| formula | symmetry | method | result |
|---|---|---|---|
| Al$_3$GaC$_2$O$_2$ | Fmm2 | r²SCAN | E$_f$ -1.28 eV/atom |
| ordered Mg$_{0.75}$Zn$_{0.25}$O | Pm$\bar{3}$m | PBEsol | theoretical lowest direct bandgap 3.389 eV |